First-principles data

We ran DFT (PBEsol) on GeSiO4 (space group P2) (-1.5% uniaxial strain along [001]) and found that its effective mass of electrons is 0.50 mₑ.
When K2SeBr6 (space group Fm-3m, no. 225) (+1% strain along [110], no Poisson relaxation) is calculated with DFT (r2SCAN) (remark: doubtful), the mh* (harmonic average over directions) is 1.093 mₑ.